Task: estimate the BEEF-vdW, on RPBE's structures result for the (001) surface of NaPd7CdTlB2 (Pmma) (slab: large).
Answer: E_ads(H) from BEEF-vdW 0.29 eV, CO adsorption energy (BEEF-vdW) -0.81 eV and BEEF-vdW adsorption energy difference E_ads(H) − E_ads(CO) 1.10 eV

Q: What does r2SCAN meta-GGA give for the (010) surface of Mg5Ag4Ga2 (Pbam) (remark: perhaps lowered by a distortion)?
A: The surface energy is 0.85 J m-2.

Q: What does r2SCAN meta-GGA give for a B20 cobalt monosilicide(201) slab (P2_13, #198) (without spin polarization)?
A: The WF is 4.88 eV.
Measurements on CoSi (P213) find a work function of 4.87 eV (polycrystal).

Task: estimate the r2SCAN meta-GGA result for Si-wadeite (potassium tetrasilicate).
Answer: calculated density 3.08 g/cm3, energy relative to competing phases -6 meV/atom and E_coh per atom 5.92 eV per atom
Experiment gives K2Si4O9 (phase not stated) a density of 2.335 g/cm³.